Simulation summary

orthorhombic MgGeN2 (Pna21) by MPB, on r2SCAN+rVV10 with the gap of HSE06 -> shortest wavelength at which a waveguide's dispersion is anomalous 609 nm
RuSbTa (F-43m) by MPB, on r2SCAN with the gap of HSE06 (remark: the shortest wavelength that was tried) -> shortest wavelength at which a waveguide's dispersion is anomalous 1057 nm
thortveitite-type indium disilicate by MPB, on r2SCAN with the gap of HSE06 -> shortest wavelength at which a waveguide's dispersion is anomalous 621 nm
LaO11Sr2Ta3 (Immm) by MPB, on r2SCAN with the gap of HSE06 -> shortest wavelength at which a waveguide's dispersion is anomalous 621 nm
calcium metaniobate (Cmcm) by MPB, on r2SCAN with the gap of HSE06 -> shortest wavelength at which a waveguide's dispersion is anomalous 714 nm
MgTeO4 (P21/c) by MPB, on r2SCAN with the gap of HSE06 -> shortest wavelength at which a waveguide's dispersion is anomalous 618 nm